Within HSEsol, Ti substituting for Sc in ScCuZrSe4 (Imma) (1 in 4) (remark: doubtful) is found to have a cell spin magnetic moment of 0.500 μB and a maximum site-projected spin moment of 0.215 μB.
The (100) facet of Au$_{4}$Ag$_{3}$Sn$_{2}$ (C2/m) (8.7 Å film) was studied in HSE06 hybrid DFT, where its DOS within ~0.2 eV of E$_{F}$ equals 0.216 states/eV per atom.
Within r2SCAN+rVV10, Re incorporated on the Sn sublattice in SnSb2Te4 (R-3m, No. 166) (1/4 substitution) is found to have a cell spin magnetic moment of 1 μB and a maximum site-projected spin moment of 0.715 μB.
Hg substituting for Al (next to 3 Al and 5 Au) in Sr2Au5Al5 (Pmmm) (1 in 10) was studied in HSE06 hybrid DFT, where its substitution energy E$_{sub}$ equals 0.57 eV.